DFT results

Crystal, Theory, Remark, Result
P-4m2 InGaP2(100) [zincblende (110)] on P-4m2 InGaAs2(100) [zincblende (110)], r²SCAN+rVV10, -, ideal work of separation 1.70 J m-2; d_min across the interface 2.38 Å; interfacial dipole shift 0.11 eV
film of rhombohedral KHoS2 (10-14) on chalcopyrite CuAlTe2 (110), r²SCAN+rVV10, -, work of separation W_sep 0.44 J m-2; minimum atom–atom distance between film and substrate 2.31 Å; interface dipole potential step ΔV -1.91 eV
P6/mmm NbAu2(11-20) on I4/mmm BaO2(001), r²SCAN+rVV10, this method failed a lab check: work of separation, work of separation W_sep 3.11 J m-2
film of cubic PbTe (100) on tetragonal PtS (101), r²SCAN+rVV10, -, work of separation W_sep 0.83 J m-2; minimum atom–atom distance between film and substrate 2.68 Å; interface dipole potential step ΔV -0.95 eV
film of orthorhombic Cu2SnTe3 (010) on pyrite-type PtAs2 (110), r²SCAN+rVV10, this method failed a lab check: work of separation, work of separation W_sep 1.17 J m-2
Fd-3m YNi2(100) on C2/m NbSb2(20-1), r²SCAN+rVV10, -, work of separation W_sep 2.53 J m-2; minimum atom–atom distance between film and substrate 2.39 Å; Φ(YNi2) − Φ(NbSb2) -0.84 eV
Fm-3m NaCl(100) on I-42d CuInSe2(110), r²SCAN+rVV10, -, work of separation W_sep 0.30 J m-2; minimum atom–atom distance between film and substrate 2.70 Å; interface dipole potential step ΔV -1.38 eV
I4/mcm CoSn2(101) on R-3 ZnPtF6(01-12), r²SCAN+rVV10, this method failed a lab check: work of separation, work of separation W_sep 0.55 J m-2